transition-state theory on r2SCAN+rVV10 predicts that the reaction HfCp2Cl2 → Hf(C5H5)2Cl* + Cl* (HfCp2Cl2 = dichlorobis(cyclopentadienyl)hafnium) at a full inhibitor layer of (dimethylamino)trimethylsilane (bound by SiMe3(NMe2) → SiC5H14N* + ½ H2; 2.0 per nm²), less one molecule per cell, on W (110), bare (1.48 nm² periodic slab, gas held at 10 Pa) (remark: not checked against measurements; with estimated vibrations) has a log10 of the forward turnover frequency in s⁻¹ at 250 °C, neglecting the reverse reaction of 4.1.

transition-state theory on r2SCAN+rVV10 predicts that the reaction MoCl5 → MoCl4* + Cl* at a full inhibitor layer of aniline (bound by aniline → C6H6N* + H*; 1.4 per nm²), less one molecule per cell, on amorphous SiO₂ dried to 1.4 free OH per nm², with strained Si atoms exposed (1.45 nm² periodic slab, gas held at 10 Pa) (remark: not checked against measurements; one patch of a glass that a learned potential made; the slab has a lower form; with estimated vibrations) has a log10 of the forward turnover frequency in s⁻¹ at 400 °C, neglecting the reverse reaction of 4.1.

transition-state theory on r2SCAN+rVV10 gives the reaction O-H* + IMe → O* and (IMe·H)* (IMe = 1,3-dimethylimidazol-2-ylidene) on amorphous Al2O3 with 7.2 OH per nm² (1.11 nm² cell, gas at 10 Pa) (remark: this method missed its lab check on sticking probabilities; no saddle was found; one patch of a glass that a learned potential made; the slab has a lower form) a log10 of the forward turnover frequency in s⁻¹ at 250 °C, neglecting the reverse reaction of 4.4.

transition-state theory on optB88-vdW//r2SCAN+rVV10 gives the reaction Hf(NMe2)4 → HfC6H18N3* + C2H6N* (Hf(NMe2)4 = tetrakis(dimethylamido)hafnium) on Mo(110), with half a layer of O in threefold hollows (2×1) (1.12 nm² cell, gas at 10 Pa) (remark: r2SCAN+rVV10 missed its lab check on sticking probabilities; no saddle was found; the adsorbed molecule has a nearly broken bond) a log10 of the forward turnover frequency in s⁻¹ at 250 °C, neglecting the reverse reaction of 4.1.